Calculated properties

Task: estimate the r²SCAN+rVV10 result for an isolated W adatom on Ta(110) with 25% Co in the top layer (remark: this method missed its lab check on metal adatoms; the adatom is metastable, as it's lower once it enters or rearranges the surface; the slab's magnetism may be an artefact; the added element's arrangement is assumed).
Answer: adatom adsorption energy E_ads (gas-phase atom as zero, negative if bound) -6.752 eV

Task: estimate the RPBE result for an isolated Ru adatom on W(110) with 25% Ti in the top layer (remark: the same calculation in r2SCAN+rVV10 missed its lab check on metal adatoms; the added element's arrangement is assumed).
Answer: adatom adsorption energy E_ads (gas-phase atom as zero, negative if bound) -6.306 eV

Q: What does RPBE give for a single Mo adatom on Ru(0001) with a quarter monolayer of C (remark: the same calculation in r2SCAN+rVV10 missed its lab check on metal adatoms; the added element's arrangement is assumed)?
A: The adatom adsorption energy E_ads (gas-phase atom as zero, negative if bound) is -4.447 eV.

Q: What does RPBE give for an individual molybdenum atom adsorbed on the (111) surface of rhodium under an equibiaxial compressive strain of 1.5% (remark: the same calculation in r2SCAN+rVV10 missed its lab check on metal adatoms)?
A: The adatom adsorption energy E_ads (gas-phase atom as zero, negative if bound) is -4.214 eV.

Task: estimate the RPBE result for Mo/Cu(100) (single Mo adatom, 0.25 ML Cl) (remark: the same calculation in r2SCAN+rVV10 missed its lab check on metal adatoms; the added element's arrangement is assumed).
Answer: adatom adsorption energy E_ads (gas-phase atom as zero, negative if bound) -3.846 eV

Q: What does rev-vdW-DF2 give for a single C adatom on bare TiN(111), ending in Ti (remark: not checked against measurements; the program warned about an electronic state)?
A: The adatom adsorption energy E_ads (gas-phase atom as zero, negative if bound) is -7.852 eV.

Task: estimate the RPBE result for a single W_ad on W-substituted Mo(110) (top-layer W atomic fraction 0.25) (remark: the same calculation in r2SCAN+rVV10 missed its lab check on metal adatoms; the added element's arrangement is assumed).
Answer: adatom adsorption energy E_ads (gas-phase atom as zero, negative if bound) -6.145 eV

Q: What does HSE06+D3(BJ)//r²SCAN+rVV10 give for an isolated In atom on H–Si(111) with one H bonded to every outermost Si atom (remark: the same calculation in r2SCAN+rVV10 missed its lab check on metal adatoms; a lower site between the capping atoms may have been missed; D3's coefficients switch near this geometry)?
A: The adatom adsorption energy E_ads (gas-phase atom as zero, negative if bound) is -0.953 eV.

Task: estimate the r²SCAN+rVV10 result for an individual ruthenium atom adsorbed on the (111) surface of iridium under an equibiaxial compressive strain of 1.5% (remark: this method missed its lab check on metal adatoms).
Answer: adatom adsorption energy E_ads (gas-phase atom as zero, negative if bound) -4.844 eV

Q: What does r²SCAN+rVV10 give for an isolated Mo adatom on Co(0001) with 25% Mn in the top layer (remark: this method missed its lab check on metal adatoms; the added element's arrangement is assumed)?
A: The adatom adsorption energy E_ads (gas-phase atom as zero, negative if bound) is -3.906 eV.